Calculated properties

[transition-state theory on ωB97M-V//r2SCAN+rVV10] amorphous HfO2 with 6.7 OH per nm², reaction O-H* + HfCl4 → O-HfCl3* + HCl at a full inhibitor layer of trimethoxy(propyl)silane (bound by Si(nPr)(OMe)3 + H* → SiC5H13O2* + CH4O; 2.5 per nm²), 1.19 nm² cell, gas at 10 Pa (remark: not checked against measurements; from a constrained structure, not a true saddle; one patch of a glass that a learned potential made; the true top may be higher; with estimated vibrations): log10 of net reaction events per site per second at 150 °C, disregarding competing reactions = -6.3, log10 of net reaction events per site per second at 250 °C, disregarding competing reactions = -4.3, log10 of net reaction events per site per second at 350 °C, disregarding competing reactions = -3.8
[transition-state theory on r2SCAN+rVV10] bare TiN(100) surface, reaction [C6H6N]* + Mo(C6H6)2 → [C6H6N]Mo(C6H6)* + C6H6 at a full inhibitor layer of aniline (bound by aniline → C6H6N* + ½ H2; 4.5 per nm²), surface cell area 1.78 nm², p = 10 Pa (remark: not checked against measurements; a structure isn't fully relaxed; from a constrained structure, not a true saddle; the final products' energy is unknown; with estimated vibrations): log10 of net reaction events per site per second at 150 °C, disregarding competing reactions = -61.3, log10 of net reaction events per site per second at 250 °C, disregarding competing reactions = -49.6, log10 of net reaction events per site per second at 350 °C, disregarding competing reactions = -41.5
[transition-state theory on r2SCAN+rVV10] amorphous Si3N4 with 4.3 NH2 and 4.3 NH per nm², reaction N-H* + RuCp2 → N-Ru(C5H5)* + CpH (RuCp2 = bis(cyclopentadienyl)ruthenium) at a full inhibitor layer of butanal (bound by butanal → C4H8O*; 0.9 per nm²), 1.16 nm² cell, gas at 10 Pa (remark: not checked against measurements; its edge-sharing tetrahedra may be unusually reactive; one patch of a glass that a learned potential made; the slab has a lower form; with estimated vibrations): log10 of net reaction events per site per second at 150 °C, disregarding competing reactions = -20.6, log10 of net reaction events per site per second at 250 °C, disregarding competing reactions = -16.2, log10 of net reaction events per site per second at 350 °C, disregarding competing reactions = -13.6
[transition-state theory on r2SCAN+rVV10] clean (0001) facet of Ru, reaction Hf(NMe2)4 → Hf(NMe2)3* + NMe2* (Hf(NMe2)4 = tetrakis(dimethylamido)hafnium) at a full inhibitor layer of butanoic acid (bound by nPrCOOH → C4H7O2* + ½ H2; 6.3 per nm²), less one molecule per cell,, surface cell area 1.57 nm², p = 10 Pa (remark: not checked against measurements; from a constrained structure, not a true saddle; the final products' energy is unknown; with estimated vibrations): log10 of net reaction events per site per second at 150 °C, disregarding competing reactions = -52.2, log10 of net reaction events per site per second at 250 °C, disregarding competing reactions = -43.5, log10 of net reaction events per site per second at 350 °C, disregarding competing reactions = -37.6
[transition-state theory on ωB97M-V//r2SCAN+rVV10] hydroxylated monoclinic ZrO2(-111), with 4.5 bridging OH per nm², carrying the product of O-H* + RuCp2 → O-Ru(C5H5)* + CpH, reaction Ru(C5H5)* + H2 → RuH(C5H5)* + H* (with that H on an atom that held the fragment), surface cell area 1.33 nm², p = 10 Pa (remark: not checked against measurements; a lower path may exist; the precursor's own reaction is doubtful; the product can fall back, so it assumes a further step that takes 1 s): log10 of net reaction events per site per second at 150 °C, disregarding competing reactions = -8.6, log10 of net reaction events per site per second at 250 °C, disregarding competing reactions = -6.5, log10 of net reaction events per site per second at 350 °C, disregarding competing reactions = -6.4, log10 of net reaction events per site per second at 450 °C, disregarding competing reactions = -7.0
[transition-state theory on r2SCAN+rVV10] clean (0001) facet of Co, reaction AlMe2(OiPr) → AlMe(OiPr)* + Me* (AlMe2(OiPr) = isopropoxodimethylaluminium), surface cell area 0.84 nm², p = 10 Pa (remark: this method missed its lab check on sticking probabilities; no saddle was found; the product can fall back, so it assumes a further step that takes 1 s): log10 of net reaction events per site per second at 150 °C, disregarding competing reactions = 4.4, log10 of net reaction events per site per second at 250 °C, disregarding competing reactions = 4.3, log10 of net reaction events per site per second at 350 °C, disregarding competing reactions = 3.4, log10 of net reaction events per site per second at 450 °C, disregarding competing reactions = 0.9
[transition-state theory on r2SCAN+rVV10] clean (110) facet of Mo, reaction SiMe3(NMe2) → C5H14NSi* + H* (by C-H scission; SiMe3(NMe2) = (dimethylamino)trimethylsilane), surface cell area 1.12 nm², p = 10 Pa (remark: this method missed its lab check on sticking probabilities; assumes that the H is carried off): log10 of net reaction events per site per second at 150 °C, disregarding competing reactions = 4.4, log10 of net reaction events per site per second at 250 °C, disregarding competing reactions = 4.3, log10 of net reaction events per site per second at 350 °C, disregarding competing reactions = 4.3, log10 of net reaction events per site per second at 450 °C, disregarding competing reactions = 4.1
[transition-state theory on rev-vdW-DF2//r2SCAN+rVV10] amorphous SiO2 with 4.1 OH per nm², carrying the product of O-H* + Mo(PhEt)2 → O-Mo(PhEt)(PhEt·H)*, reaction Mo(PhEt)(PhEt·H)* + H2 → Mo(PhEt·H)(H2)* + PhEt (with the co-reactant's H-H bond parted), surface cell area 1.45 nm², p = 10 Pa (remark: not checked against measurements; a lower path may exist; a structure isn't fully relaxed; one patch of a glass that a learned potential made; the adsorbed product is no minimum; the precursor's own reaction is doubtful; the slab has a lower form; with estimated vibrations): log10 of net reaction events per site per second at 150 °C, disregarding competing reactions = -17.6, log10 of net reaction events per site per second at 250 °C, disregarding competing reactions = -12.8, log10 of net reaction events per site per second at 350 °C, disregarding competing reactions = -9.5, log10 of net reaction events per site per second at 450 °C, disregarding competing reactions = -7.1
[transition-state theory on r2SCAN+rVV10] a-Al2O3 (7.2 OH/nm²), reaction W(CO)6 → W(CO)5* + CO at a full inhibitor layer of (dimethylamino)trimethylsilane (bound by SiMe3(NMe2) + H* → SiC3H9* + C2H7N; 2.7 per nm²), less one molecule per cell,, surface cell area 1.11 nm², p = 10 Pa (remark: not checked against measurements; one patch of a glass that a learned potential made; the slab has a lower form; with estimated vibrations): log10 of net reaction events per site per second at 150 °C, disregarding competing reactions = -11.3, log10 of net reaction events per site per second at 250 °C, disregarding competing reactions = -9.5, log10 of net reaction events per site per second at 350 °C, disregarding competing reactions = -8.2
[transition-state theory on rev-vdW-DF2//r2SCAN+rVV10] clean (111) facet of Cu, reaction C2H5* → C2H4 + H* at a full inhibitor layer of iodoethane (bound by EtI → C2H5* + I*; 2.7 per nm²), 1.48 nm² periodic slab model (remark: r2SCAN+rVV10 missed its lab check on layers' densities and losses): log10 of net reaction events per site per second at 150 °C, disregarding competing reactions = 5.1, log10 of net reaction events per site per second at 250 °C, disregarding competing reactions = 6.5, log10 of net reaction events per site per second at 350 °C, disregarding competing reactions = 7.6, log10 of net reaction events per site per second at 450 °C, disregarding competing reactions = 8.3
[transition-state theory on optB88-vdW//r2SCAN+rVV10] silicon (100) surface, 2×1 dimer reconstruction, with one hydrogen atom on each dimer atom, reaction Si-H* + MoCl5 → Si-Cl* + MoHCl4, surface cell area 1.18 nm², p = 10 Pa (remark: r2SCAN+rVV10 missed its lab check on sticking probabilities): log10 of net reaction events per site per second at 150 °C, disregarding competing reactions = 0.9, log10 of net reaction events per site per second at 250 °C, disregarding competing reactions = 0.6, log10 of net reaction events per site per second at 350 °C, disregarding competing reactions = 0.5, log10 of net reaction events per site per second at 450 °C, disregarding competing reactions = 0.3
[transition-state theory on optB88-vdW//r2SCAN+rVV10] clean (110) facet of W, reaction HfCp(NMe2)3 → Hf(C5H5)(NMe2)2* + NMe2* (HfCp(NMe2)3 = (cyclopentadienyl)tris(dimethylamido)hafnium) at a full inhibitor layer of C6H6 (bound by C6H6 → C6H5* + ½ H2; 2.7 per nm²), surface cell area 1.48 nm², p = 10 Pa (remark: not checked against measurements; from a constrained structure, not a true saddle; the final products' energy is unknown; the inhibitors move aside, over an unknown barrier; with estimated vibrations): log10 of net reaction events per site per second at 150 °C, disregarding competing reactions = -30.3, log10 of net reaction events per site per second at 250 °C, disregarding competing reactions = -25.8, log10 of net reaction events per site per second at 350 °C, disregarding competing reactions = -22.8
[transition-state theory on HSE06-D3(BJ)//r2SCAN+rVV10] a-TiO2 (4.1 OH/nm²), reaction MoCl5 → MoCl4* + Cl* (with one of the surface's O pulled off it and onto the Mo), surface cell area 1.46 nm², p = 10 Pa (remark: r2SCAN+rVV10 missed its lab check on sticking probabilities; a higher saddle may lie on the way; includes a surface proton's move; one patch of a glass that a learned potential made; other bonds change too; the product can fall back, so it assumes a further step that takes 1 s): log10 of net reaction events per site per second at 150 °C, disregarding competing reactions = 4.2, log10 of net reaction events per site per second at 250 °C, disregarding competing reactions = 4.1, log10 of net reaction events per site per second at 350 °C, disregarding competing reactions = 4.1, log10 of net reaction events per site per second at 450 °C, disregarding competing reactions = 2.4
[transition-state theory on r2SCAN+rVV10] clean (111) facet of Pt, reaction [C6H6N]H* + HfCl4 → [C6H6N]HfCl3* + HCl at a full inhibitor layer of aniline (bound by aniline → aniline*; 1.8 per nm²), surface cell area 1.67 nm², p = 10 Pa (remark: not checked against measurements; no saddle was found; the products lie above the transition state; with estimated vibrations): log10 of net reaction events per site per second at 150 °C, disregarding competing reactions = -9.4, log10 of net reaction events per site per second at 250 °C, disregarding competing reactions = -5.5, log10 of net reaction events per site per second at 350 °C, disregarding competing reactions = -4.3
[transition-state theory on rev-vdW-DF2//r2SCAN+rVV10] amorphous MoO3 with 4.1 OH per nm² (a model of molybdenum's native oxide), reaction MoCl5 → MoCl4* + Cl* at a full inhibitor layer of 3-hexyne (bound by hexyne + H* → C6H11*; 2.7 per nm²), less one molecule per cell,, 1.46 nm² cell, gas at 10 Pa (remark: not checked against measurements; a product has no bond to the surface, and might desorb; one patch of a glass that a learned potential made; the product can fall back, so it assumes a further step that takes 1 s; the top may be a constrained point on the way into the layer; with estimated vibrations): log10 of net reaction events per site per second at 250 °C, disregarding competing reactions = -1.3, log10 of net reaction events per site per second at 400 °C, disregarding competing reactions = -4.4, log10 of net reaction events per site per second at 550 °C, disregarding competing reactions = -6.3